Calculated properties

Task: estimate the r²SCAN result for Cu1 Ga2 Sc3 [Cmcm] (remark: the magnetic order is undecided).
Answer: largest atomic moment 0.21 μB, magnetisation 0.00 T, size of the spin polarisation at Fermi level 0.00 % and lead of parallel spins over the best other order -2 meV per magnetic atom

Task: estimate the r²SCAN result for Ag2 Au5 [C2/c].
Answer: shear modulus 28 GPa and Young's modulus 79 GPa

Task: estimate the r²SCAN result for the (112) surface of Sr4As2S [I-42d] (remark: may be polar).
Answer: surface energy 0.65 J/m2

Task: estimate the r²SCAN result for Au4 Cu3 Ga1 [Pmma].
Answer: adsorption energy of COOH by r2SCAN -0.60 eV, adsorption energy of HCOO by r2SCAN -1.45 eV and adsorption energy of COOH less that of HCOO by r2SCAN 0.85 eV